Computed values

BiFO [#166] / r2SCAN meta-GGA / unsigned quadrupole coupling constant (QCC) of O 0.699 MHz / frequency of the uppermost O NQR line 0.210 MHz / principal EFG component Vzz at the F site -0.51 ×10²¹ V/m² / electric field gradient asymmetry η at the fluorine nucleus 0.00
B12MgSr [#123] / r²SCAN shifted to the HSE06 gap / calculated offset of the absorption onset above the band gap 1.75 eV / direct absorption onset at α = 10 μm⁻¹ 3.30 eV / direct-transition absorption coefficient α(589 nm) 0.32 per μm / ideal solar conversion efficiency of a 0.5 micron thick PV cell without phonon-assisted absorption 4.5 %